[one-shot HSE06 on r²SCAN+rVV10 orbitals and geometries] substrate-free ZrO2 film 5 cation layers thick, cut parallel to the (211) plane of the antipolar Pbca crystal, indexed on a 10.1 × 5.3 × 5.1 Å cell, with 3 HF taken up on each face per 91 Å² cell (remark: not checked against measurements; sensitive to the arrangement of H): change in ionization potential relative to the bare film (from the bulk VBM, averaged over both surfaces) = -0.25 eV